Computed values

According to r²SCAN, LaAuS2(0 1 0) surface (C2/m) (film thickness 4.6 Å) has an average distance from each atom to its closest neighbor of 2.403 angstrom, a distance between the top and bottom atomic planes of the slab of 2.728 angstrom and a closest atom–atom distance of 2.290 angstrom.